| compound | symmetry | system | method | remark | result | expt. |
|---|---|---|---|---|---|---|
| Ca2ZnBi2 | Cmc21 | - | r2SCAN+rVV10 and r2SCAN | - | largest longitudinal component of the piezoelectric stress tensor in any direction 1.57 C/m2; highest longitudinal piezoelectric charge constant d 74.3 pC/N; largest shear piezoelectric modulus d 79.7 pC/N; absolute hydrostatic piezoelectric constant dh 31.8 pC/N; max. longitudinal piezo voltage constant g 190 mV m/N; maximum thickness-mode electromechanical coupling coefficient k_t² 22.2 % | - |
| K6CoSe4 | P63mc | - | r2SCAN+rVV10 and HSE06 | - | C11 41.8 GPa; C12 16.8 GPa; C13 16.7 GPa; C33 28.5 GPa; C44 12.3 GPa | - |
| BaMg2Bi2 | P-3m1 | holes in the valence band | r2SCAN+SOC | The undoped crystal's own electrons and holes change the coefficient by 10 μV/K or more up to 10¹⁸ per cm³ at 600 K and up to 10¹⁹ at 900 K, and the second set's often at heavier doping and lower temperature too. Those values hang on the gap, and on giving electrons and holes the same relaxation time. r2SCAN usually makes a gap too narrow. HSE06 gives these bands a gap of 0.50 eV | largest ratio of power factor to scattering time at room temperature 3.9 ×10¹⁰ W/(m K² s); largest ratio of power factor to scattering time at 600 K 11 ×10¹⁰ W/(m K² s); largest ratio of power factor to scattering time at 900 K 24 ×10¹⁰ W/(m K² s) | - |
| K2Ag4S3 | C2/m | electrons | HSE06+SOC | - | thermopower S with 1e+18 carriers/cm³ at room temperature -360 μV/K; thermopower S with 1e+19 carriers/cm³ at room temperature -176 μV/K; thermopower S with 1e+20 carriers/cm³ at room temperature -55 μV/K | - |
| NaBaP | P-62m | - | r2SCAN and r2SCAN+rVV10 | - | highest linear electro-optical (Pockels) coefficient 6.08 pm/V; maximum n³r 119 pm/V; max. EO figure of merit n³r/εr (εr parallel to the field) 7.07 pm/V | - |
| Sr3Be2O5 | P21/c | electrons | HSE06+SOC | - | thermopower S with 1e+18 carriers/cm³ at 600 K -478 μV/K; thermopower S with 1e+19 carriers/cm³ at 600 K -283 μV/K; thermopower S with 1e+20 carriers/cm³ at 600 K -114 μV/K | - |
| Ni3FeSe4 | P-43m | - | r2SCAN+U and HSE06 | signs depend on the cell's orientation | piezoelectric coefficient d31 -1.8 pC/N; piezoelectric coefficient d32 -0.4 pC/N; piezoelectric coefficient d33 0.9 pC/N; piezoelectric coefficient d34 0.4 pC/N; piezoelectric coefficient d35 -0.9 pC/N; piezoelectric coefficient d36 9.2 pC/N | - |
| Sr3P3N7 | P2/c | - | DFT (r2SCAN) | - | mean Sr on-site force constant 105 N/m; mean P on-site force constant 755 N/m; mean N on-site force constant 369 N/m | - |
| ZnScGaO4 | R3m | - | DFT (r2SCAN) | - | Zn-projected mean phonon frequency 187 1/cm; Sc-projected mean phonon frequency 262 1/cm; Ga-projected mean phonon frequency 251 1/cm; O-projected mean phonon frequency 454 1/cm | - |
| Ba2ThS6 | P42/nmc | - | r2SCAN and r2SCAN+rVV10 | - | maximum polar LO phonon wavenumber 500 1/cm | - |
| Ca5SnS6 | C2/m | T/K = 600 | DFT (r2SCAN) | - | lattice thermal conductivity (kL) 2.4 W m⁻¹ K⁻¹; lattice thermal conductivity κ_pure of isotopically pure material 2.4 W m⁻¹ K⁻¹; lattice thermal conductivity at a grain size of 100 nm 1.9 W m⁻¹ K⁻¹; lattice contribution to the thermal diffusivity 1.4 mm²/s; constant-volume volumetric heat capacity ρc_v 1.73 MJ/(m³ K); heat-capacity-weighted anharmonic phonon linewidth as a percentage of frequency 4.3 | - |
| AgCuCdSiSe4 | I-4 | negative charge carriers (e⁻) | r2SCAN+SOC | The undoped crystal's own electrons and holes change the coefficient by 10 μV/K or more up to 10¹⁸ per cm³ at 900 K, and the second set's often at heavier doping and lower temperature too. Those values hang on the gap, and on giving electrons and holes the same relaxation time. r2SCAN usually makes a gap too narrow. HSE06 gives these bands a gap of 1.32 eV | highest power factor normalised by the relaxation time at 900 K with a Seebeck coefficient of magnitude no less than 100 microvolts per K 6.5 ×10¹⁰ W/(m K² s) | - |
| Cd2Sn2SbP3 | C2 | - | r2SCAN+rVV10 | - | square root of the a-axis mean-square displacement of Sb at 298 K 0.115 Å; b-axis RMS displacement of Sb at 298 K 0.107 Å; rms displacement of Sb along c at 298 K 0.111 Å; square root of the a-axis mean-square displacement of P at 298 K 0.106 Å; b-axis RMS displacement of P at 298 K 0.106 Å; rms displacement of P along c at 298 K 0.106 Å | - |
| Ca3Ir(CN)3 | P63/m | - | HSE06+SOC | - | intrinsic charge-carrier density (ni, 900 K) 5e+16 cm⁻³ | - |
| SrPtF6 | R-3m | - | DFT (r2SCAN) | has imaginary modes; without LO-TO splitting | ω_max(Γ) 621 1/cm | - |
| delta-SrSiO3 | - | - | hybrid DFT (HSE06) | - | electronic contribution to the dielectric constant 2.66; refractive index n 1.63; refractive index anisotropy (Δn) 0.029; sub-bandgap reflectance 0.057; αe 6.02 Å³ per formula unit | SrSiO3 (monoclinic): refractive index = 1.637 (at 589 nm, larger of two listed indices) |